Computed values

interstitial oxygen near the interfaces of SiO2 on the polar basal faces of 4H-SiC, 7.2 Å from interface 1 into the 4H-SiC, Si-face (0001) 4H-SiC in contact with SiO2, 1×C + 2×Si bonds for Q = +2, 4×Si bonds for Q = -2 by HSE06 (remark: one site in one model) => net spin moment (charge state -2) 0.00 μB, length of the O atom's shortest bond, to Si (charge state -2) 1.773 Å, intrinsic atomic orbital (IAO) charge of the O atom (charge state -2) -0.90 e